First-principles data

At the anisotropic Eliashberg theory in r²SCAN level, Nb4GaB in Cmcm (spin-orbit: if heavy) shows a superconducting temperature by anisotropic Eliashberg theory in r2SCAN, with any correction for spin-orbit coupling of 1.0 K.